Calculated properties

| formula | case | method | remark | mean reaction energy (from zero up to this coverage) [eV] |
|---|---|---|---|---|
| mixed H/Br-terminated Si(110), made from the one-H-per-top-Si-atom surface by replacing 9.6 H per nm² with Br | reaction H(surface) + 1/2 Br2(g) → Br(surface) + 1/2 H2(g), lateral cell area of 1.25 nm² | HSE06//r2SCAN+rVV10 | r2SCAN+rVV10 missed its lab check on metals; a rebuilt layer, which a real surface needn't reach | -0.91 |